With transition-state theory on optB88-vdW//r²SCAN+rVV10, we obtain for bis(acetylacetonato)dioxomolybdenum adsorbed on a full inhibitor layer of acetic acid (bound by AcOH + OH* → C2H3O2* + H2O; 5.4 per nm²) on amorphous Al$_{2}$O$_{3}$ surface with an OH density of 7.2 nm⁻² (1.11 nm² cell, gas at 10 Pa) (remark: not checked against measurements; crowded by its periodic images; one patch of a glass that a learned potential made; the reference layer relaxed to a lower form; the slab has a lower form; with estimated vibrations) a log10 of the equilibrium fractional coverage by the intact molecule at 250 °C, ignoring reactions of -4.0.
With transition-state theory on rev-vdW-DF2//r²SCAN+rVV10, we obtain for the reaction [C4H9S]* + MoO2Cl2 → Cl* + [C4H9S]MoO2Cl at a full inhibitor layer of butanethiol (bound by BuSH + NH2* → C4H9S* + NH3; 3.4 per nm²) on Si(100)-(2×1):NH$_{2}$,H (one pair per dimer, NH$_{2}$ confined to one side of the dimer row) (1.18 nm² cell, gas at 10 Pa) (remark: not checked against measurements; an unconfirmed saddle; with estimated vibrations) a log10(net TOF / s⁻¹) at 250 °C, without competing reactions of -11.1, a log10(net TOF / s⁻¹) at 400 °C, without competing reactions of -9.1 and a log10(net TOF / s⁻¹) at 550 °C, without competing reactions of -7.8.
Calculations on the reaction Ru(cymene)(chd·H)* + H2 → Ru(chd·H)(H2)* + cymene (with the co-reactant's H-H bond parted) on hydroxylated monoclinic ZrO2(-111), with 4.5 bridging OH per nm², carrying the product of O-H* + Ru(cymene)(chd) → O-Ru(cymene)(chd·H)* (1.33 nm² cell) with r²SCAN+rVV10 yield a d_Ru-H (new bond, product state) of 1.54 Å.
Calculations on the reaction C4H9S* → C4H8 + S* + H* at a full inhibitor layer of butanethiol (bound by BuSH + OH* → C4H9S* + H2O; 3.8 per nm²) on disordered RuO2 layer on Ru(0001), with 3.8 OH per nm² (a model of ruthenium's native oxide) (1.57 nm² cell) with r²SCAN+rVV10 (remark: this method missed its lab check on layers' densities and losses; one patch of a glass that a learned potential made) yield a ΔE$_{rxn}$ (adsorbed products) of 0.99 eV, a ΔE$_{rxn}$ to the separated products of 1.65 eV and an energy of desorption of the volatile product of 0.66 eV.
With transition-state theory on r²SCAN+rVV10, we obtain for MoCl5 adsorbed on a full inhibitor layer of butylphosphonic acid (bound by BuPO3H2 → PC4H10O3* + ½ H2; 4.8 per nm²) on clean (111) facet of Pt (1.67 nm² cell) (remark: not checked against measurements; with estimated vibrations) a k$_{B}$ T² d ln k$_{des}$/dT for molecular desorption at 400 °C of 0.96 eV, a log10 of the pre-exponential factor for molecular desorption in s⁻¹ at 400 °C of 18.2, a log10 of the first-order rate constant for molecular desorption in s⁻¹ at 250 °C of 8.9, a log10 of the first-order rate constant for molecular desorption in s⁻¹ at 400 °C of 11.0 and a log10 of the first-order rate constant for molecular desorption in s⁻¹ at 550 °C of 12.3.
Calculations on the reaction Ru(EtCp)2 → C14H17Ru* + H* (by C-H scission; Ru(EtCp)2 = bis(ethylcyclopentadienyl)ruthenium) at a full inhibitor layer of 1,3-diisopropylimidazol-2-ylidene (bound by IiPr → C9H15N2* + ½ H2; 1.9 per nm²) on clean (0001) facet of Ru (1.57 nm² cell) with rev-vdW-DF2//r²SCAN+rVV10 (remark: not checked against measurements) yield a transition-state energy relative to the separated reactants of 0.85 eV, an activation energy E$_{a}$ referenced to the adsorbed state of 1.42 eV, an increase in TS energy caused by the inhibitor, relative to the uninhibited surface, each at its best site of 2.68 eV and an E(adsorbed products) − E(separated reactants) of 0.36 eV.
With r²SCAN+rVV10, we obtain for the reaction Hf(NMe2)4 → Hf(NMe2)3* + NMe2* (Hf(NMe2)4 = tetrakis(dimethylamido)hafnium) at a full inhibitor layer of phenylphosphonic acid (bound by PhPO3H2 → PC6H6O3* + ½ H2; 2.0 per nm²) on clean (110) facet of W (1.48 nm² cell) (remark: not checked against measurements; other bonds change too) an E(adsorbed products) − E(separated reactants) of -0.65 eV.
Calculations on MoCl5 adsorbed on a full inhibitor layer of butanethiol (bound by BuSH → C4H9S* + ½ H2; 7.0 per nm²), less one molecule per cell, on clean (111) facet of Rh (0.99 nm² cell) with r²SCAN+rVV10 (remark: r2SCAN+rVV10's magnetism here may be an artefact; the adsorbed precursor is ionized, so this holds only at about one per cell; the reference layer relaxed to a lower form) yield a nearest-neighbour distance from the molecule's Cl to inhibitor H of 2.75 Å, an elevation of the precursor's Mo above the highest non-hydrogen atom of the undisturbed layer of 2.8 Å and a Bader net charge of the adsorbate of -0.53 e.
Calculations on H2O adsorbed on a full inhibitor layer of pyridine (bound by pyridine → C5H4N* + ½ H2; 4.6 per nm²) on clean (110) facet of Mo (1.54 nm² cell) with r²SCAN+rVV10 (remark: this method missed its lab check on layers' densities and losses) yield a molecular adsorption energy, E(surface + molecule) − E(surface) − E(molecule) of -0.35 eV.
Calculations on the reaction Ru(PhEt)(Et-chd) → Ru(PhEt)* + Et-chd (Ru(PhEt)(Et-chd) = (1-ethyl-1,4-cyclohexadiene)(ethylbenzene)ruthenium) on amorphous SiO$_{2}$ with 4.1 Si-CH$_{3}$ groups/nm² (1.45 nm² cell) with rev-vdW-DF2//r²SCAN+rVV10 (remark: not checked against measurements; may include the release of crowding strain; one patch of a glass that a learned potential made; the slab may have a lower form) yield an E(separated products) − E(separated reactants) of 2.70 eV.
With transition-state theory on ωB97M-V//r²SCAN+rVV10, we obtain for the reaction O-H* + HfCl4 → O-HfCl3* + HCl at a full inhibitor layer of pinacolborane (bound by HBpin + H* → BC6H12O2* + H2; 3.3 per nm²) on amorphous HfO$_{2}$ surface with an OH density of 6.7 nm⁻² (1.19 nm² cell, gas at 10 Pa) (remark: not checked against measurements; from a constrained structure, not a true saddle; includes a rearrangement of the surface; one patch of a glass that a learned potential made; other bonds change too; the separated products may be too high; the true top may be higher; with estimated vibrations) a log10(net TOF / s⁻¹) at 150 °C, without competing reactions of -15.3, a log10(net TOF / s⁻¹) at 250 °C, without competing reactions of -12.6 and a log10(net TOF / s⁻¹) at 350 °C, without competing reactions of -10.8.
With transition-state theory on HSE06-D3(BJ)//r²SCAN+rVV10, we obtain for the reaction N-H* + Ru(EtCp)2 → N-Ru(EtCp)* + EtCpH (Ru(EtCp)2 = bis(ethylcyclopentadienyl)ruthenium) at a full inhibitor layer of pinacolborane (bound by HBpin + H* → BC6H12O2* + H2; 1.7 per nm²), less one molecule per cell, on a-Si$_{3}$N$_{4}$ with 4.3 NH$_{2}$/nm² and 4.3 NH/nm² (1.16 nm² cell, gas at 10 Pa) (remark: not checked against measurements; its edge-sharing tetrahedra may be unusually reactive; one patch of a glass that a learned potential made; the slab has a lower form; with estimated vibrations) an Arrhenius activation energy E$_{a}$ with the adsorbed state as initial state, T = 250 °C of 2.49 eV, a decadic logarithm of the rate coefficient in s⁻¹ for reaction out of the adsorbed state at 250 °C of -11.1, a log10(k_−1/s⁻¹) for the reverse step at 250 °C of 10.5, an activation energy from the local Arrhenius slope for gaseous product desorption at 250 °C of 0.87 eV, a decadic logarithm of the rate constant for release of the gaseous product from the surface in s⁻¹ at 250 °C of 10.0 and a decadic logarithm of the reaction probability per incident molecule at 250 °C of -19.0.
With rev-vdW-DF2//r²SCAN+rVV10, we obtain for the reaction C2H3O2* + H2 → AcOH + H* at a full inhibitor layer of acetic acid (bound by AcOH → C2H3O2* + ½ H2; 5.6 per nm²) on TiN (100), bare (1.78 nm² cell) (remark: r2SCAN+rVV10 missed its lab check on layers' densities and losses) an E(adsorbed products) − E(separated reactants) of 1.06 eV, an E(separated products) − E(separated reactants) of 2.73 eV and an energy of desorption of the volatile product of 1.67 eV.
With rev-vdW-DF2//r²SCAN+rVV10, we obtain for the reaction Ru(EtCp)2 → Ru(EtCp)* + EtCp* (Ru(EtCp)2 = bis(ethylcyclopentadienyl)ruthenium) on Co(0001) surface with a full monolayer of hydrogen adsorbed at fcc sites (0.84 nm² cell) (remark: r2SCAN+rVV10 missed its lab check on barriers; a higher saddle may lie on the way; an unconfirmed saddle; crowded by its periodic images) an activation energy E$_{a}$ referenced to the adsorbed state of 2.29 eV.
With HSE06-D3(BJ)//r²SCAN+rVV10, we obtain for tetrakis(dimethylamido)hafnium adsorbed on a full inhibitor layer of butanethiol (bound by BuSH + OH* → C4H9S* + H2O; 5.8 per nm²) on (0001)-oriented hexagonal La$_{2}$O$_{3}$ with a hydroxyl-terminated surface carrying 10.0 OH sites per nm² (1.20 nm² cell) (remark: not checked against measurements; the slab has a lower form; the surface has many forms, and lower ones may exist) a molecular adsorption energy, E(surface + molecule) − E(surface) − E(molecule) of -0.61 eV.
With transition-state theory on rev-vdW-DF2//r²SCAN+rVV10, we obtain for H2 adsorbed on a full inhibitor layer of trimethoxy(propyl)silane (bound by Si(nPr)(OMe)3 + H* → SiC5H13O2* + CH4O; 2.0 per nm²) on amorphous WO3 with 4.1 OH per nm² (a model of tungsten's native oxide) (1.46 nm² cell, gas at 10 Pa) (remark: r2SCAN+rVV10 missed its lab check on layers' densities and losses; one patch of a glass that a learned potential made) a log10 of the equilibrium fractional coverage by the intact molecule at 250 °C, ignoring reactions of -7.7.
Calculations on the reaction MoO2Cl2 → MoO2Cl* + Cl* on bare NiSi(010), in the setting Pnma, whose b is the shortest axis (1.13 nm² cell, gas at 10 Pa) with transition-state theory on optB88-vdW//r²SCAN+rVV10 (remark: r2SCAN+rVV10 missed its lab check on sticking probabilities; a higher saddle may lie on the way; a structure isn't fully relaxed; includes a rearrangement of the surface; its electronic state is in doubt; the adsorbed molecule has a nearly broken bond; the path was followed in a higher electronic state; the saddle may be that of another motion; the slab has a lower form) yield an Arrhenius activation energy E$_{a}$ with the adsorbed state as initial state, T = 250 °C of 1.16 eV, a decadic logarithm of the rate coefficient in s⁻¹ for reaction out of the adsorbed state at 250 °C of 1.3 and a log10 of the gross forward rate per site in s⁻¹ at 250 °C, not corrected for the reverse reaction of 1.3.
Calculations on the reaction O-[C6H11]* + Ru(EtCp)2 → O-Ru(EtCp)* + [C6H11]EtCp (Ru(EtCp)2 = bis(ethylcyclopentadienyl)ruthenium) at a full inhibitor layer of 3-hexyne (bound by hexyne + H* → C6H11*; 2.8 per nm²), less one molecule per cell, on Cu$_{2}$O(100) with 5.6 bridging OH per 100 Å² (model for the native oxide on copper) (1.43 nm² cell) with optB88-vdW//r²SCAN+rVV10 (remark: not checked against measurements) yield an E(adsorbed products) − E(separated reactants) of 1.09 eV and an E(separated products) − E(separated reactants) of 1.54 eV.
Calculations on the reaction Ta(NMe2)5 → Ta(NMe2)4* + NMe2* (Ta(NMe2)5 = pentakis(dimethylamido)tantalum) at a full inhibitor layer of bis(dimethylamino)dimethylsilane (bound by SiMe2(NMe2)2 → SiC4H12N* + C2H6N*; 1.3 per nm²), less one molecule per cell, on bare cubic TaN(100), distorted (1.54 nm² cell) with optB88-vdW//r²SCAN+rVV10 (remark: not checked against measurements; its electronic state is in doubt; the ideal slab's distortion is peculiar to this cell) yield an E(adsorbed products) − E(separated reactants) of -1.84 eV.
With transition-state theory on optB88-vdW//r²SCAN+rVV10 (no better than guessing on published processes), we obtain for the initial uptake of Mo(CO)6 with no inhibitor on bare NiSi(010), in the setting Pnma, whose b is the shortest axis versus amorphous SiO2 with 4.1 OH per nm² (precursor at 10 Pa) (remark: r2SCAN+rVV10 missed its lab check on sticking probabilities; first steps on ideal surfaces, not a film's selectivity; one patch of a glass that a learned potential made; the slab has a lower form; this approach missed its lab check on selectivity) a log10(rate on NiSi(010) / rate on SiO$_{2}$) at 150 °C of 4.0, a log10(rate on NiSi(010) / rate on SiO$_{2}$) at 250 °C of 3.2 and a log10(rate on NiSi(010) / rate on SiO$_{2}$) at 350 °C of 2.0.